Task: estimate the r²SCAN result for hexagonal AuIr3Sn4 in P63/mmc.
Answer: enthalpy of formation -0.24 eV/atom

Q: What does r²SCAN give for TaW2MoTcO15 in P-1?
A: The enthalpy of formation is -2.17 eV/atom.